## MnRhF6 [P-1]
r2SCAN+U results
ρ: 4.70 g/cm3
E$_{compound}$ − E$_{competing}$ phases: 30 meV atom⁻¹

## NiMnSe$_2$ [Pmma, no. 51]
r2SCAN+rVV10 results
ρ: 6.38 g/cm3
E$_{compound}$ − E$_{competing}$ phases: 33 meV atom⁻¹
E$_{coh}$: 4.06 eV atom⁻¹

## RaYMn2O5 [P2221]
r2SCAN results
ρ: 6.79 g/cm3
E$_{compound}$ − E$_{competing}$ phases: 161 meV atom⁻¹
E$_{coh}$: 5.52 eV atom⁻¹

## LiYTe$_2$ [P$\bar{3}$m1, no. 164]
r2SCAN+rVV10 results
ρ: 5.12 g/cm3
E$_{compound}$ − E$_{competing}$ phases: -39 meV atom⁻¹

## KNa$_2$Sb [Fm$\bar{3}$m, no. 225]
r2SCAN+rVV10 results
ρ: 3.05 g/cm3
E$_{compound}$ − E$_{competing}$ phases: -18 meV atom⁻¹
E$_{coh}$: 2.08 eV atom⁻¹

## V$_6$WOs [P4/mmm, no. 123]
r2SCAN results
ρ: 10.42 g/cm3
E$_{coh}$: 5.76 eV atom⁻¹
total density of states (TDOS) at E$_F$: 0.98 per eV per atom

## AgIrF$_6$ [R$\bar{3}$, no. 148]
r2SCAN results
ρ: 6.02 g/cm3
E$_{compound}$ − E$_{competing}$ phases: -52 meV atom⁻¹
E$_{coh}$: 3.51 eV atom⁻¹
total density of states (TDOS) at E$_F$: 0.46 per eV per atom

## NaPbTiOsO$_6$ [F$\bar{4}$3m, no. 216]
r2SCAN+rVV10 results
ρ: 7.98 g/cm3
E$_{compound}$ − E$_{competing}$ phases: 28 meV atom⁻¹
E$_{coh}$: 5.50 eV atom⁻¹
total density of states (TDOS) at E$_F$: 0.09 per eV per atom

## Hf2GeH [I4/mcm]
r2SCAN results
ρ: 12.10 g/cm3
E$_{compound}$ − E$_{competing}$ phases: -45 meV atom⁻¹
E$_{coh}$: 5.45 eV atom⁻¹
total density of states (TDOS) at E$_F$: 0.30 per eV per atom

## Rh7Sb8 [C2/m]
PBE results
ρ: 9.28 g/cm3
E$_{compound}$ − E$_{competing}$ phases: 30 meV atom⁻¹
E$_{coh}$: 4.54 eV atom⁻¹
total density of states (TDOS) at E$_F$: 0.48 per eV per atom

## ScZr$_2$Si$_2$ [P4/mbm, no. 127]
r2SCAN results
ρ: 5.01 g/cm3
E$_{compound}$ − E$_{competing}$ phases: 21 meV atom⁻¹
E$_{coh}$: 5.82 eV atom⁻¹
total density of states (TDOS) at E$_F$: 0.66 per eV per atom

## EuPt$_2$Cd$_2$ [I4/mmm, no. 139]
r2SCAN results
ρ: 11.62 g/cm3
E$_{compound}$ − E$_{competing}$ phases: 20 meV atom⁻¹
E$_{coh}$: 3.81 eV atom⁻¹
total density of states (TDOS) at E$_F$: 0.65 per eV per atom

## AgScSe2 [R3m]
r2SCAN+rVV10 results
ρ: 5.51 g/cm3
E$_{compound}$ − E$_{competing}$ phases: 25 meV atom⁻¹
E$_{coh}$: 4.46 eV atom⁻¹
experiment: AgScSe2 (orthorhombic, AgErSe2 type, P212121): density = 5.33 g/cm³ (X-ray density)

## YCo$_2$C$_2$ [P6$_3$/mmc, no. 194]
r2SCAN results
ρ: 6.86 g/cm3
E$_{compound}$ − E$_{competing}$ phases: 204 meV atom⁻¹
E$_{coh}$: 5.87 eV atom⁻¹
total density of states (TDOS) at E$_F$: 0.65 per eV per atom

## TlC$_3$F [P$\bar{3}$m1, no. 164]
r2SCAN+rVV10 results
ρ: 5.43 g/cm3
E$_{compound}$ − E$_{competing}$ phases: 41 meV atom⁻¹
E$_{coh}$: 5.99 eV atom⁻¹
total density of states (TDOS) at E$_F$: 0.00 per eV per atom

## Ir$_2$TiGa [I4/mmm, no. 139]
r2SCAN results
ρ: 14.46 g/cm3
E$_{compound}$ − E$_{competing}$ phases: 95 meV atom⁻¹
E$_{coh}$: 6.22 eV atom⁻¹
total density of states (TDOS) at E$_F$: 0.48 per eV per atom

## TlMnZrF7 [Cmcm]
r2SCAN+U results
ρ: 5.29 g/cm3
E$_{compound}$ − E$_{competing}$ phases: -7 meV atom⁻¹

## Mo$_2$B [I4/m, no. 87], ISPIN = 1
PBE results
ρ: 9.16 g/cm3
E$_{coh}$: 6.62 eV atom⁻¹
total density of states (TDOS) at E$_F$: 0.75 per eV per atom
experiment: Mo2B (tetragonal, I4/mcm): density = 9.26 g/cm³

## Fe$_3$Te [P$\bar{3}$m1, no. 164]
r2SCAN results
ρ: 6.99 g/cm3
E$_{compound}$ − E$_{competing}$ phases: 68 meV atom⁻¹
E$_{coh}$: 4.07 eV atom⁻¹
total density of states (TDOS) at E$_F$: 0.62 per eV per atom

## BaGd$_2$PdO$_5$ [P4/mbm, no. 127]
r2SCAN results
ρ: 8.25 g/cm3
E$_{compound}$ − E$_{competing}$ phases: -24 meV atom⁻¹
E$_{coh}$: 6.05 eV atom⁻¹

## SnBr$_2$F$_2$ [I4/mmm, no. 139]
r2SCAN+rVV10 results
ρ: 4.09 g/cm3
E$_{compound}$ − E$_{competing}$ phases: -12 meV atom⁻¹
E$_{coh}$: 3.36 eV atom⁻¹

## Cs2HgTe [Fm-3m]
r2SCAN results
ρ: 5.42 g/cm3
E$_{compound}$ − E$_{competing}$ phases: 5 meV atom⁻¹
E$_{coh}$: 1.95 eV atom⁻¹

## pavonite (AgBi$_3$S$_5$)
PBE results
ρ: 6.44 g/cm3
E$_{compound}$ − E$_{competing}$ phases: -6 meV atom⁻¹
E$_{coh}$: 3.14 eV atom⁻¹
experiment: density = 6.8 g/cm³ (pavonite, synthetic)

## FeV$_2$O$_4$ [Fddd, no. 70]
r2SCAN+U results
ρ: 4.85 g/cm3
E$_{compound}$ − E$_{competing}$ phases: -35 meV atom⁻¹
experiment: FeV2O4 (spinel, Fd-3m): density = 4.89 g/cm³ (X-ray density)